Calculated properties

Q: What does CCSD(T)//ωB97X-D3(BJ) give for the gas-phase dissociation Mo(CO)(NO) → Mo(NO) + CO (remark: not checked against measurements; some of this molecule's thresholds have a large triples correction; a ground state's spin is unsure; spin-contaminated)?
A: The ΔE_diss(0 K) is 1.24 eV.

Task: estimate the r2SCAN-D4//ωB97X-D3(BJ) result for the gas-phase dissociation Al(OAc)2 → Al(OAc) + OAc (remark: not checked against measurements).
Answer: ΔE_diss(0 K) 3.88 eV

Q: What does CCSD(T)//ωB97X-D3(BJ) give for the gas-phase dissociation GaMe(OMe)2 → GaMe(OMe) + OCH3 (remark: not checked against measurements)?
A: The ΔE_diss(0 K) is 4.01 eV.

Task: estimate the ωB97M-V//ωB97X-D3(BJ) result for the gas-phase dissociation [TaCl5]2 → TaCl5 + TaCl5 (remark: not checked against measurements).
Answer: ΔE_diss(0 K) 0.76 eV

Q: What does PBE0-D3(BJ)//ωB97X-D3(BJ) give for the reaction RhH(OAc)2(g) → RhH(OAc)(g) + OAc(g) (remark: not checked against measurements)?
A: The ΔE_diss(0 K) is 3.97 eV.

Task: estimate the B2GP-PLYP-D3(BJ)//ωB97X-D3(BJ) result for the gas-phase dissociation FeCp(SiH3)(CO)2 → Fe(SiH3)(CO)2 + Cp (remark: not checked against measurements; the double hybrid and the other functionals disagree; a ground state's spin is unsure).
Answer: ΔE_diss(0 K) 5.23 eV

Task: estimate the ωB97M-V//ωB97X-D3(BJ) result for the gas-phase dissociation FeCp(SiH3)(CO) → Fe(SiH3)(CO) + Cp (remark: not checked against measurements).
Answer: ΔE_diss(0 K) 3.13 eV

Task: estimate the r2SCAN-D4//ωB97X-D3(BJ) result for the gas-phase dissociation SbHF2 → SbHF + F (remark: not checked against measurements).
Answer: ΔE_diss(0 K) 4.63 eV

Q: What does r2SCAN-D4//ωB97X-D3(BJ) give for the gas-phase dissociation SiCl2(OH2) → SiCl(OH2) + Cl (remark: not checked against measurements)?
A: The ΔE_diss(0 K) is 4.42 eV.

Task: estimate the CCSD(T)//ωB97X-D3(BJ) result for the gas-phase dissociation GaMe2Cl → GaMe2 + Cl (remark: not checked against measurements).
Answer: ΔE_diss(0 K) 4.73 eV

Task: estimate the B2GP-PLYP-D3(BJ)//ωB97X-D3(BJ) result for Br atom loss from gaseous CBrI2 to form CI2 (remark: not checked against measurements).
Answer: ΔE_diss(0 K) 2.51 eV

Q: What does B2GP-PLYP-D3(BJ)//ωB97X-D3(BJ) give for the gas-phase dissociation CoH(chd) → Co(chd) + H (chd: 1,3-cyclohexadiene) (remark: not checked against measurements; spin-contaminated; a ground state's spin is unsure)?
A: The ΔE_diss(0 K) is 3.10 eV.

Task: estimate the PBE0-D3(BJ)//ωB97X-D3(BJ) result for the gas-phase dissociation PH2(SiMe3) → PH2 + SiMe3 (remark: not checked against measurements).
Answer: ΔE_diss(0 K) 3.14 eV

Q: What does ωB97M-V//ωB97X-D3(BJ) give for the gas-phase dissociation C5Me5H → C9H13 (SMILES CC1=C(C)C(C)=C(C)[CH]1) + CH3 (parent molecule: pentamethylcyclopentadiene) (remark: not checked against measurements)?
A: The ΔE_diss(0 K) is 2.87 eV.

Task: estimate the PBE0-D3(BJ)//ωB97X-D3(BJ) result for H atom loss from gaseous GeH2(OH) to form GeH(OH) (remark: not checked against measurements).
Answer: ΔE_diss(0 K) 1.81 eV

Q: What does r2SCAN-D4//ωB97X-D3(BJ) give for H atom loss from gaseous CH3CF3 to form CF3CH2 (parent molecule: 1,1,1-trifluoroethane) (remark: not checked against measurements)?
A: The ΔE_diss(0 K) is 4.27 eV.

Q: What does B2GP-PLYP-D3(BJ)//ωB97X-D3(BJ) give for Cl atom loss from gaseous WCl4Br to form WCl3Br (remark: not checked against measurements)?
A: The ΔE_diss(0 K) is 2.87 eV.

Task: estimate the ωB97M-V//ωB97X-D3(BJ) result for the gas-phase dissociation Si(OMe)3(OEt) → Si(OMe)3 + OEt (remark: not checked against measurements; a structure keeps a stray imaginary mode).
Answer: ΔE_diss(0 K) 5.34 eV

Task: estimate the r2SCAN-D4//ωB97X-D3(BJ) result for the gas-phase dissociation GeH3(NEt2) → GeH2(NEt2) + H (remark: not checked against measurements).
Answer: ΔE_diss(0 K) 3.17 eV

Q: What does B2GP-PLYP-D3(BJ)//ωB97X-D3(BJ) give for F atom loss from gaseous SiF(OH)2 to form Si(OH)2 (remark: not checked against measurements)?
A: The ΔE_diss(0 K) is 4.56 eV.

Task: estimate the B2GP-PLYP-D3(BJ)//ωB97X-D3(BJ) result for the gas-phase dissociation SbMe2(NHMe) → SbMe2 + NHMe (remark: not checked against measurements).
Answer: ΔE_diss(0 K) 2.48 eV

Q: What does CCSD(T)//ωB97X-D3(BJ) give for the gas-phase dissociation ZnMe(iPr) → ZnMe + iPr (remark: not checked against measurements)?
A: The ΔE_diss(0 K) is 2.84 eV.

Q: What does CCSD(T)//ωB97X-D3(BJ) give for H atom loss from gaseous NHBr2 to form NBr2 (remark: not checked against measurements)?
A: The ΔE_diss(0 K) is 3.50 eV.

Task: estimate the PBE0-D3(BJ)//ωB97X-D3(BJ) result for Cl atom loss from gaseous YCl2 to form YCl (remark: not checked against measurements).
Answer: ΔE_diss(0 K) 5.10 eV